Simulation summary

1. rhombohedral Zn11Fe6Ti6O32 (zinc iron titanium oxide) (space group R-3m, no. 166), ion: Li, by: interstitial, directions: 1: a learned potential (on structures that it relaxed and DFT didn't) MLIP migration barrier of interstitial Li along the lowest-energy path 2.54 eV
2. tetragonal Fe2Ti3O8 (iron titanium oxide) (space group P4_32_12, no. 96), ion: Li, by: interstitial, directions: 1: a learned potential (on structures that it relaxed and DFT didn't) MLIP migration barrier of interstitial Li along the lowest-energy path 1.85 eV
3. Mg3V2O8 (space group P4332), ion: Li, by: interstitial, directions: 1: a learned potential (on structures that it relaxed and DFT didn't) MLIP migration barrier of interstitial Li along the lowest-energy path 2.02 eV